## MgZn2O3 (Imm2)
r²SCAN results
density ρ: 4.76 g cm⁻³
ΔE vs. competing phases: 47 meV/atom
cohesive energy (E_coh): 4.23 eV per atom

## B3 BeTe
r²SCAN results
density ρ: 5.01 g cm⁻³
ΔE vs. competing phases: -465 meV/atom
cohesive energy (E_coh): 3.50 eV per atom
measured: density = 5.09 g/cm³, cohesive energy = 661 kJ/mol (heats of formation)

## POCl2F (P21/c)
r2SCAN+rVV10 results
density ρ: 2.19 g cm⁻³
ΔE vs. competing phases: 14 meV/atom
cohesive energy (E_coh): 3.71 eV per atom

## olivine MnLiPO₄
r²SCAN results
density ρ: 3.48 g cm⁻³
cohesive energy (E_coh): 5.23 eV per atom
measured: density = 3.34 g/cm³ (lithiophilite)

## GaIn₃P₄ (I4̄2m, No. 121)
r²SCAN results
density ρ: 4.60 g cm⁻³
ΔE vs. competing phases: 11 meV/atom
cohesive energy (E_coh): 3.35 eV per atom

## PbBi (P-6m2)
r²SCAN results
density ρ: 11.04 g cm⁻³
ΔE vs. competing phases: 94 meV/atom
cohesive energy (E_coh): 2.46 eV per atom
density of states at the Fermi energy: 0.53 per eV per atom